PBE0-D3(BJ)//ωB97X-D3(BJ) run on unimolecular decomposition of RuF2Cl2(g) to RuF2Cl(g) and Cl(g) (remark: not checked against measurements; a ground state's spin is unsure) finished: bond dissociation energy D_0 = 2.18 eV
CCSD(T)//ωB97X-D3(BJ) run on e + IrCl(CO)2 → Cl + Ir(CO)2+ + 2e (dissociative ionization, gas phase) (remark: not checked against measurements; a ground state's spin is unsure) finished: thermodynamic threshold (T = 0 K) = 12.37 eV
r²SCAN+rVV10//rev-vdW-DF2 run on Al/Co-terminated CoAl(110) with adsorbed Al(CH2CHCH2)(CH3) (remark: the same calculation in rev-vdW-DF2 missed its lab check; the slab's lower magnetic state isn't used) finished: energy of formation from Al(s), CH4(g) and H2(g) = 1.35 eV
r²SCAN+rVV10 run on free-standing HfO2 slab (parent phase: antipolar orthorhombic Pbca, orientation: (100), cation layers: 6), indexed on a 10.0 × 5.2 × 5.0 Å cell, at -3% biaxial strain, bare (remark: not checked against measurements; it may have no barrier to the lower form; only metastable) finished: mean cation–anion bond length in cation layer 1 (numbered from the surface, average of the two faces) = 2.049 Å, mean cation–anion bond length in cation layer 2 (numbered from the surface, average of the two faces) = 2.085 Å, mean cation–anion bond length in cation layer 3 (numbered from the surface, average of the two faces) = 2.113 Å
r²SCAN+rVV10 run on TiN(100) (clean surface), reaction PhSH → SPh* + H* (by S-H scission, on the surface's metal atoms; PhSH = benzenethiol), 1.16 nm² cell (remark: a structure isn't fully relaxed) finished: S–H separation at the saddle point for the bond that breaks = 1.70 Å, lower bound on the imaginary frequency along the reaction coordinate at the transition state = 980 cm⁻¹, ΔZPE‡ relative to the separated reactants = -0.12 eV
B2GP-PLYP-D3(BJ)//ωB97X-D3(BJ) run on EI fragmentation BH2(CF3) + e⁻ → [CF3]⁺ + BH2 + 2e⁻ (gas phase) (remark: not checked against measurements) finished: thermodynamic threshold (T = 0 K) = 13.38 eV
r²SCAN+rVV10//rev-vdW-DF2 run on Os3(CO)12(s) → Os3(CO)12(g), molecular crystal, space group P21/c, 4 formula units per primitive cell (remark: the same calculation in rev-vdW-DF2 missed its lab check on differences between like compounds) finished: electronic energy change on sublimation (no vibrational terms) = 142.8 kJ/mol, molar enthalpy of sublimation at T = 298 K = 137.1 kJ/mol
rev-vdW-DF2//PBE0-D3(BJ) run on gas-phase reaction N2H4 → NH2NH + H (remark: not checked against measurements) finished: ΔH_rxn at 298 K = 330.3 kJ/mol
CCSD(T)//ωB97X-D3(BJ) run on the gas-phase dissociation AlCpMe2 → AlMe2 + Cp (remark: not checked against measurements) finished: bond dissociation energy D_0 = 3.43 eV
HSE06 at r²SCAN's lattice run on diamond cubic Si in Fd-3m, Te on Si's site next to interstitial C, charge +2, C1 symmetry finished: smallest bond length r(C–Si) at the defect centre (64-site cell, one-point Brillouin-zone sampling) = 1.785 Å
HSE06 on r²SCAN geometries run on Ga2O3 in the amorphous phase, O atom (bonded to 4 Ga; 3.50 Å from the defect) at an O vacancy (charge +2; the missing O was bonded to 3 Ga; nearest metals Ga at 2.2 Å, Ga at 2.3 Å, Ga at 2.7 Å, Ga at 3.3 Å and Ga at 3.8 Å) (remark: such values missed their lab check; a learned potential made the glass) finished: C_Q(¹⁷O) = 2.97 MHz
HSE06-D3(BJ)//r²SCAN+rVV10 run on H-covered Ge(001)-2×1, with its top layer of Si, reaction H* + H* → H2(g) (recombinative desorption; both atoms leave one Si atom) with both atoms from the first of two neighbouring top atoms that aren't dimerised (SiH-H and SiH-H), 2.56 nm² cell (remark: not checked against measurements) finished: ΔE_rxn (separated products) = 1.78 eV, surface reaction energy excluding product desorption = 1.69 eV, desorption energy of the volatile product = 0.09 eV
RPBE//rev-vdW-DF2 run on the reaction CH3C(CH2)C(CH2)(CH3)O* → CH3C(CH)C(CH2)(CH3)O* + H* on Ru(0001) finished: reaction barrier measured from the adsorbed reactant = 0.44 eV
r²SCAN ΔSCF on r²SCAN+rVV10 geometries run on amorphous Si3N4 with 4.3 F and 4.3 NH per nm², surface N atom (bonded to 3 Si; 3.1 Å below the surface's top heavy atom) (remark: its lab check passed, but had no case like this; one small patch, and a learned potential made the glass; the surface is metastable, as it has a lower form) finished: nitrogen 1s ionisation energy referred to the vacuum level and calibrated against one measured line = 402.11 eV
scalar-relativistic Hartree-Fock run on pair of neutral Cl and Y atoms in vacuum, lowest electronic state found, relative to the separate atoms (remark: not checked against measurements) finished: V(r = 0.5 Å) = 1256.1 eV, V(r = 0.6 Å) = 722.1 eV, V(r = 0.7 Å) = 453.7 eV, V(r = 0.8 Å) = 299.0 eV, V(r = 0.9 Å) = 199.1 eV, V(r = 1 Å) = 130.9 eV
transition-state theory on HSE06-D3(BJ)//r²SCAN+rVV10 run on amorphous Ta2O5 surface bearing 4.7 OH groups per nm², tetrakis(tert-butoxo)hafnium adsorbed, 1.27 nm² cell, gas at 10 Pa (remark: not checked against measurements; crowded by its periodic images; one patch of a glass that a learned potential made; the slab has a lower form) finished: log10 θ_eq of the intact molecule at 250 °C, neglecting reactions = 0.0
ωB97M-V//ωB97X-D3(BJ) run on unimolecular decomposition of SnCl3(OCH2CF3)(g) to SnCl2(OCH2CF3)(g) and Cl(g) (remark: not checked against measurements) finished: bond dissociation energy D_0 = 3.54 eV
r²SCAN-D4//ωB97X-D3(BJ) run on product complex of the gas-phase reaction SiCl3(CH2CH2CH3) + Si(OH)(NH2)3 → Si(NH2)3(OSiCl2(CH2CH2CH3)) + HCl, singlet; second reactant: a molecular model of a silanol on nitride; surface modeled: silicon nitride (remark: not checked against measurements) finished: ΔH(298 K) relative to separated reactants = -88.5 kJ/mol
HSE06 (partly with r²SCAN force constants) + T-matrix and Boltzmann transport run on zinc-blende InP in F-43m, B on P's site, charge -2, no free-carrier scattering, 1e20 defects/cm³ (remark: the same calculation in r2SCAN missed its lab check on dopants that give free carriers) finished: average phonon-defect relaxation rate 1/τ at 0.5 THz, mass mismatch only = 0.0014 ns⁻¹, average phonon-defect relaxation rate 1/τ at 1 THz, mass mismatch only = 0.026 ns⁻¹, average phonon-defect relaxation rate 1/τ at 1.5 THz, mass mismatch only = 0.19 ns⁻¹, average phonon-defect relaxation rate 1/τ at 2 THz, mass mismatch only = 1.0 ns⁻¹, average phonon-defect relaxation rate 1/τ at 3 THz, mass mismatch only = 1.0 ns⁻¹
r²SCAN+rVV10 run on Al0.75Sc0.25N, layered hexagonal, buckling suppressed by constraint, La dopant on 8.33% of cation sites, clamped to the wurtzite phase's (0001) plane at 0% biaxial strain, one quasi-random Al32Sc12La4N48 cell (remark: not checked against measurements) finished: lattice parameter a = 3.292 Å, c lattice parameter = 4.701 Å
transition-state theory on optB88-vdW//r²SCAN+rVV10 run on model SiOCH: methylated a-SiO2, 2.8 Si-CH3 nm⁻², 1.4 OH nm⁻², reaction O-H* + Ru(EtCp)2 → O-Ru(EtCp)* + EtCpH (Ru(EtCp)2 = bis(ethylcyclopentadienyl)ruthenium) at a full inhibitor layer of (diethylamino)trimethylsilane (bound by SiMe3(NEt2) + H* → SiC3H9* + C4H11N; 0.7 per nm²), 1.45 nm² cell, gas at 10 Pa (remark: not checked against measurements; one patch of a glass that a learned potential made; the slab may have a lower form; with estimated vibrations) finished: log10(r_net / s⁻¹) per site at 150 °C, competing reactions neglected = -19.0, log10(r_net / s⁻¹) per site at 250 °C, competing reactions neglected = -14.6, log10(r_net / s⁻¹) per site at 350 °C, competing reactions neglected = -12.0
r²SCAN run on amorphous In-Ga-Zn oxide (In:Ga:Zn = 4:2:3), O atom (bonded to 1 In, 1 Ga and 1 Zn; 3.47 Å from the defect) at an O vacancy (charge 0; the missing O was bonded to 2 In and 2 Zn; nearest metals In at 2.1 Å, Zn at 2.1 Å, Zn at 2.6 Å, In at 3.2 Å and In at 3.5 Å) (remark: not checked against measurements; a learned potential made the glass; it may ionize in a larger cell; includes a lasting rearrangement of the glass; with the core hole its sign may differ) finished: initial-state O 1s core-level shift (CLS) from the mean O binding energy in the defect-free film = 0.02 eV, initial-state O 1s core-level shift (CLS) from the same atom's binding energy in the pristine structure = 0.31 eV
LAK on r²SCAN geometries run on amorphous In-Ga-Zn-O (In:Ga:Zn = 1:3:6), Zn atom (neighbours O at 1.96, 2.01, 2.16 and 2.20 Å; H at 1.73 Å; nearest metal Ga at 3.09 Å; 1.73 Å from the defect) at an O vacancy holding one H (charge 0; as H on metal; the missing O was bonded to 1 Ga and 2 Zn; nearest metals Ga at 1.7 Å, Zn at 1.8 Å, Zn at 2.2 Å, Zn at 2.6 Å and Ga at 3.2 Å) (remark: a learned potential made the glass; this form is never the stable one in HSE06) finished: s-channel spin population in the atom's projector augmented-wave sphere = 0.009 electrons, p spin population ρ_p inside the atom's PAW sphere = 0.018 electrons, net spin of d character in the atom's projector augmented-wave sphere = 0.011 electrons
ωB97M-V/SMD//B3LYP-D4 with no outer waters run on aqueous conversion of [Bi(OH)2(H2O)4]⁺ (roughly octahedral, singlet) to [Bi(OH)2(H2O)2]⁺ (seesaw, singlet), balanced by liquid water (remark: not checked against measurements) finished: standard Gibbs energy change at 25 °C = -15.4 kJ/mol
rev-vdW-DF2 run on adlayer of NH2 on Si-terminated IrSi(011) (axes b < a < c), 1.57 nm² cell (remark: the surface itself rearranges; may be far too high, as forms that rebuild the surface were set aside) finished: φ (coverage 14.6 nm⁻²) = 2.58 eV, q_Bader per adsorbate (average, 14.6 nm⁻²) = -0.62 e
HSE06 run on near-interfacial O_i defect in an a-HfO2/a-InGaZnO4 stack, 1.8 Å into the amorphous HfO2 from interface 1, bonded to 3 Hf at charge +2, bonded to 1 Ga + 2 Hf + 1 In at charge -2 (remark: one site in one model; the defect moves or rebonds away from this site; its depth differs with its charge; this method missed its lab check) finished: E(0/-2) − E_V, with E_V of amorphous InGaZnO4 = 2.01 eV, E_c − E(0/-2), amorphous InGaZnO4 = 0.61 eV, E(0/-2) − E_V, with E_V of amorphous HfO2 = 1.70 eV, E_c − E(0/-2), amorphous HfO2 = 3.85 eV
r²SCAN + T-matrix and Boltzmann transport run on ZnInGaO4 in R3m, As on Zn's site, ordered model, charge +1, no free-carrier scattering, 1e20 defects/cm³ (remark: this method missed its lab check on dopants that give free carriers; the defect's scattering is probably a little low; the real, disordered material conducts heat much less well) finished: average phonon-defect scattering rate at 0.5 THz due to force-constant changes only = 0.071 ns⁻¹, average phonon-defect scattering rate at 1 THz due to force-constant changes only = 1.4 ns⁻¹, average phonon-defect scattering rate at 1.5 THz due to force-constant changes only = 12 ns⁻¹, average phonon-defect scattering rate at 2 THz due to force-constant changes only = 140 ns⁻¹, average phonon-defect scattering rate at 3 THz due to force-constant changes only = 66 ns⁻¹, average phonon-defect scattering rate at 4 THz due to force-constant changes only = 70 ns⁻¹
B3LYP-D4/C-PCM run on transition state in the aqueous cleavage of the Ge-Si bond of Ge(OSiH3)(SiH3)2-SiH3 (a cluster model of SiGe under its native oxide) by HF, 3 further explicit waters, etchant at 1 mol/L, direct path with no adduct; at this point: Ge-F forms, Ge-Si breaks and 3 H transfers finished: Ge–Si(leaving group) distance = 3.578 Å, imaginary frequency magnitude = 275 cm⁻¹, forming Ge–F bond distance = 1.827 Å, entering group–reaction centre–leaving group angle = 174 degrees
RPBE on r²SCAN geometries run on copper in Fm-3m, substitutional Ag (AgCu) (remark: not checked against measurements) finished: heat of solution of Ag from bulk silver = 0.46 eV
spin-polarized r²SCAN+rVV10 on geometries relaxed without spin run on a shorted capacitor of polar (Pca21) Hf0.5Zr0.5O2 (111) between Ru(0001) electrodes, 6 cation planes thick, ordered alloy, hcp Ru strained to fit the film, abrupt single-domain model, polarization counted from cubic fluorite, with W in place of all the outermost cations and 1 O added for each outermost cation at its top interface (remark: not checked against measurements) finished: energy difference between the two polarisation directions (upward minus downward) = -0.35 J m⁻²
harmonic transition-state theory on rev-vdW-DF2 run on the reaction RhO(EtCp)* → Rh(EtCp)* + O* on Rh(211) (remark: this method missed its lab check on barriers; a bond is so stretched that an adsorbate may be little more than its pieces; the barrier may be far too high, as the path may not begin at the reactant's lowest pose) finished: log10 of the rate constant of the forward reaction in s⁻¹ at 200 °C = 6.9, log10 of the rate constant of the forward reaction in s⁻¹ at 300 °C = 7.9, log10 of the rate constant of the forward reaction in s⁻¹ at 400 °C = 8.7
PBEsol run on ScAl in Pm-3m, randomly placed Al atoms on Sc sites, 6.1 per 100 lattice sites, or 12% of the Sc sites (remark: many defects may have changed form on relaxing; a cell changed shape, which a film might not allow) finished: shortest Sc–Sc distance = 2.97 Å, closest Sc···Al contact = 2.74 Å, shortest Al–Al distance = 2.64 Å